{"compound": "yttrium copper arsenide Y2CuAs2", "space_group": "P63/mmc", "system": "(11-20) slab, 8.1 Å film", "method": "DFT (r2SCAN)", "WF [eV]": 3.66}
{"compound": "lanthanum niobium oxide LaNb2O6", "space_group": "C2/m", "method": "SevenNet-0 (machine-learned potential)", "cell volume per atom [Å^3/atom]": 14.9}